{"compound": "two-step Ir-on-Ir(111) thermal ALD (first Ir(MeCp)(1,3-cyclohexadiene), then HCOOH)", "system": "doses: 10 Pa for 2 s then 100 Pa for 10 s, with 5 s purges, chd: 1,3-cyclohexadiene", "method": "a mean-field microkinetic model on optB88-vdW//rev-vdW-DF2 (worse than guessing on published processes)", "remark": "this model missed its lab check; the model has no sink for the precursor's carbon, so any that stays limits growth; no growth of Ir, with solid C favoured; that may be false, as this functional puts deposition too far uphill", "net Ir loading per cycle at T = 200 °C [atoms/nm²]": 0.00, "net Ir loading per cycle at T = 300 °C [atoms/nm²]": 0.00}